Simulation summary

* LaNiGeSi [Cmcm]: r²SCAN magnitude of C_Q(Ni) 4.53 MHz, Ni NQR frequency ν_NQR (highest line) 2.28 MHz, EFG tensor eigenvalue V_zz for Ge 7.93 ×10²¹ V/m², EFG asymmetry parameter η at the Ge site 0.86, magnitude of C_Q(Ge) 37.6 MHz, Ge NQR frequency ν_NQR (highest line) 5.87 MHz
* triclinic Ag3Zn2Al2 [P-1]: r²SCAN magnitude of C_Q(Al) 5.04 MHz, Al NQR frequency ν_NQR (highest line) 1.44 MHz
* tetragonal Mg2Pd9As [P4/mmm]: r²SCAN magnitude of C_Q(As) 8.28 MHz, As NQR frequency ν_NQR (highest line) 4.14 MHz
* hexagonal Sc6RuGe2 [P-62m]: r²SCAN magnitude of C_Q(Ge) 9.32 MHz, Ge NQR frequency ν_NQR (highest line) 1.55 MHz
* tetragonal Rb2NbOCl5 [I4mm]: r2SCAN+rVV10 magnitude of C_Q(Nb) 107 MHz, Nb NQR frequency ν_NQR (highest line) 17.9 MHz, EFG tensor eigenvalue V_zz for O -5.84 ×10²¹ V/m², EFG asymmetry parameter η at the O site 0.00, magnitude of C_Q(O) 3.61 MHz, O NQR frequency ν_NQR (highest line) 1.08 MHz
* tetragonal Ag2InGaS4 [I-4]: r²SCAN magnitude of C_Q(Ga) 0.631 MHz, Ga NQR frequency ν_NQR (highest line) 0.315 MHz, EFG tensor eigenvalue V_zz for S -7.65 ×10²¹ V/m², EFG asymmetry parameter η at the S site 0.86, magnitude of C_Q(S) 12.8 MHz, S NQR frequency ν_NQR (highest line) 7.16 MHz
* orthorhombic SrZnOS [Pnma]: r²SCAN magnitude of C_Q(Zn) 17.4 MHz, Zn NQR frequency ν_NQR (highest line) 5.10 MHz, EFG tensor eigenvalue V_zz for O 6.69 ×10²¹ V/m², EFG asymmetry parameter η at the O site 0.63, magnitude of C_Q(O) 4.14 MHz, O NQR frequency ν_NQR (highest line) 1.17 MHz
* Li4Ga3Si3O12Cl [P-43n]: r²SCAN magnitude of C_Q(Ga) 4.53 MHz, Ga NQR frequency ν_NQR (highest line) 2.26 MHz, EFG tensor eigenvalue V_zz for Si 0.47 ×10²¹ V/m², EFG asymmetry parameter η at the Si site 0.00, EFG tensor eigenvalue V_zz for O 6.72 ×10²¹ V/m², EFG asymmetry parameter η at the O site 0.92
* hexagonal Na3Sr3SbAs2 [P-62m]: r2SCAN+rVV10 magnitude of C_Q(Sr) 42.5 MHz, Sr NQR frequency ν_NQR (highest line) 7.08 MHz, EFG tensor eigenvalue V_zz for Sb -12.2 ×10²¹ V/m², EFG asymmetry parameter η at the Sb site 0.00, magnitude of C_Q(Sb) 160 MHz, Sb NQR frequency ν_NQR (highest line) 48.0 MHz
* tetragonal Ba4SrBr10 [I4/m]: r2SCAN+rVV10 magnitude of C_Q(Sr) 0.073 MHz, Sr NQR frequency ν_NQR (highest line) 0.012 MHz
* monoclinic C6H7Br2NO [P21/c]: r2SCAN+rVV10 magnitude of C_Q(N) 3.65 MHz, N NQR frequency ν_NQR (highest line) 2.86 MHz
* triclinic RbSbClF3 [P-1]: r²SCAN magnitude of C_Q(Sb) 418 MHz, Sb NQR frequency ν_NQR (highest line) 124 MHz, EFG tensor eigenvalue V_zz for Cl -4.82 ×10²¹ V/m², EFG asymmetry parameter η at the Cl site 0.33, magnitude of C_Q(Cl) 9.52 MHz, Cl NQR frequency ν_NQR (highest line) 4.85 MHz
* C9H6BrClO [P21/c]: r2SCAN+rVV10 magnitude of C_Q(Br) 556 MHz, Br NQR frequency ν_NQR (highest line) 278 MHz, EFG tensor eigenvalue V_zz for Cl 36.6 ×10²¹ V/m², EFG asymmetry parameter η at the Cl site 0.02, magnitude of C_Q(Cl) 72.3 MHz, Cl NQR frequency ν_NQR (highest line) 36.2 MHz
* ZrRh6Ge3P [P-6m2]: r²SCAN magnitude of C_Q(Ge) 44.1 MHz, Ge NQR frequency ν_NQR (highest line) 7.10 MHz, EFG tensor eigenvalue V_zz for P -0.11 ×10²¹ V/m², EFG asymmetry parameter η at the P site 0.00
* CaV2O5 [Cmcm]: r2SCAN+U magnitude of C_Q(V) 9.98 MHz, V NQR frequency ν_NQR (highest line) 2.09 MHz
* jervisite (NaScSi2O6): r²SCAN magnitude of C_Q(Sc) 5.48 MHz, Sc NQR frequency ν_NQR (highest line) 1.16 MHz, EFG tensor eigenvalue V_zz for Si -3.20 ×10²¹ V/m², EFG asymmetry parameter η at the Si site 0.10
* rhombohedral La2NSe [R-3m]: r²SCAN magnitude of C_Q(N) 0.144 MHz, N NQR frequency ν_NQR (highest line) 0.108 MHz, EFG tensor eigenvalue V_zz for Se 2.79 ×10²¹ V/m², EFG asymmetry parameter η at the Se site 0.00
* monoclinic Cs6H2ClF3 [C2/m]: r2SCAN+rVV10 magnitude of C_Q(Cl) 0.560 MHz, Cl NQR frequency ν_NQR (highest line) 0.322 MHz
* YSc2AlN [P4/mmm]: r²SCAN magnitude of C_Q(N) 0.240 MHz, N NQR frequency ν_NQR (highest line) 0.180 MHz
* tetragonal CaRu2P2 [I4/mmm]: r²SCAN magnitude of C_Q(Ru) 28.3 MHz, Ru NQR frequency ν_NQR (highest line) 8.50 MHz, EFG tensor eigenvalue V_zz for P 3.67 ×10²¹ V/m², EFG asymmetry parameter η at the P site 0.00
* triclinic BaV2O2F8 [P-1]: r2SCAN+rVV10 magnitude of C_Q(V) 1.49 MHz, V NQR frequency ν_NQR (highest line) 0.295 MHz, EFG tensor eigenvalue V_zz for O -0.88 ×10²¹ V/m², EFG asymmetry parameter η at the O site 0.40, magnitude of C_Q(O) 0.542 MHz, O NQR frequency ν_NQR (highest line) 0.158 MHz
* tetragonal La2Pd3Al4Ge [P-4m2]: r²SCAN magnitude of C_Q(Ge) 52.6 MHz, Ge NQR frequency ν_NQR (highest line) 8.76 MHz
* hexagonal La3NiIr2Sn3 [P-62m]: r²SCAN magnitude of C_Q(Ni) 14.0 MHz, Ni NQR frequency ν_NQR (highest line) 7.02 MHz, EFG tensor eigenvalue V_zz for Sn 9.39 ×10²¹ V/m², EFG asymmetry parameter η at the Sn site 0.32
* tetragonal Ac3Nb2N5S2 [I4/mmm]: r²SCAN magnitude of C_Q(S) 4.77 MHz, S NQR frequency ν_NQR (highest line) 2.39 MHz